compound	space group	system	theory	remark	result
CaLaPTe	R3m	-	HSE06	-	volume 29.9 Å³/atom
RhMn$_{5}$	No. 38	-	SevenNet-0 (machine-learned potential)	-	min. optical phonon freq. at Γ (imag. as negative) 87.67 cm-1
WSeTe	-	sheet	r²SCAN	doubtful	ionisation energy 4.75 eV
TiCo4Pt	F-43m	-0.5% biaxial strain in the (111) plane	EAM (force field)	-	E$_{strained}$ − E$_{unstrained}$ 0.673 meV per atom; average in-plane normal stress (+ tensile, − compressive) -1.732 GPa
Sc4Pt3Zn	P4/mmm	-0.8% biaxial strain in the (001) plane	PBEsol	doubtful	E$_{strained}$ − E$_{unstrained}$ 1.395 meV per atom
NiLaAs$_{2}$	No. 129	(001) biaxial strain, ε = +2%	r²SCAN	-	volume 20.7 Å³/atom
Ga$_{2}$Ti$_{6}$Se	No. 225	-	PBEsol	-	bulk modulus B$_{0}$ 113 GPa
Fe$_{3}$Ta$_{2}$Zr	No. 123	spin-unpolarized	TM	-	density of states within about 0.4 eV of the Fermi energy 1.084 states/eV per atom
AgCuAl2S4	I-42m	+0.5% biaxial strain in the (001) plane	PBEsol	-	CBM effective mass 0.21 m_0
BiAgTe$_{2}$	No. 166	P$\bar{3}$m1 symmetry prior to optimization	LDA	doubtful: it includes the strain energy of another functional's geometry	total energy with respect to the R3m structure -205.6 meV per atom
Zn$_{4}$GeSb$_{3}$	No. 221	-	GAM	-	calculated energy gap 0.00 eV
BiSc$_{2}$LiO$_{6}$	No. 146	R3 chemical order, 25% hetero-pairs	PBE0	doubtful: it includes the strain energy of another functional's geometry	energy per atom referenced to the R3-ordered phase with 100% unlike pairs -13.16 meV per atom
AlNb$_{3}$Hf$_{2}$N$_{6}$	No. 38	-	r²SCAN	-	volume 10.7 Å³/atom
Hf3Zr3Ru4Ir2	P4/mmm	-	r2SCAN+rVV10	-	formation enthalpy -0.82 eV/atom
orthorhombic AgCNS	No. 58	-	DD-r2SCANH	-	threshold energy for strong absorption (10 per micrometer) 5.438 eV; power reflection coefficient at 589 nm 10.04 %; refractive index at 589 nm 1.928; extinction coefficient k at 589 nm 0.000; refractive index at 193 nm 2.872; extinction coefficient k at 193 nm 0.955
B2 HgCa	-	-	HSE06	-	density of states within about 0.2 eV of the Fermi energy 0.526 states/eV per atom; mean carrier speed at the Fermi energy 8.944 10⁵ m/s; G$_{H}$ 25.82 GPa; Young's modulus (Voigt–Reuss–Hill average) 63.15 GPa; C11 64.22 GPa; C12 24.87 GPa
GaCo$_{3}$	No. 221	(001) biaxial strain, ε = -2%	PBEsol+SOC	-	net spin moment 0.97 μB/atom
MgMnPt2N	P4/mmm	-	HSE06	not the ground state	calculated energy gap 0.00 eV
Mn$_{2}$Lu$_{2}$O$_{3}$Se$_{2}$	No. 139	-	TM	not the ground state	calculated energy gap 0.00 eV
ZrMoSi4C6	Pmm2	-	MACE-MPA-0 (machine-learned potential)	-	volume 11.7 Å³/atom
RhCoNi2Pt2	P1	on the lattice of RhCoNi2Ag2	HSE06	-	net spin moment 0.97 μB/atom
Na$_{3}$Ba$_{3}$As$_{2}$Bi	No. 189	external pressure of 1.5 GPa	PBEsol	-	CBM effective mass 0.22 m_0
Nb$_{2}$TiSi$_{2}$	No. 127	(001) biaxial strain, ε = -2.25%	LDA	-	density of states within about 0.2 eV of the Fermi energy 0.287 states/eV per atom
ordered In$_{0.8}$Al$_{0.2}$Sb	No. 166	-	PET-MAD-S 1.6 (machine-learned potential)	-	C44 37.73 GPa; ν$_{H}$ 0.292; longitudinal acoustic velocity (polycrystalline average) 3.603 km/s; transverse sound velocity v$_{t}$ of the polycrystalline aggregate 1.954 km/s; θ$_{D}$^el 216.0 K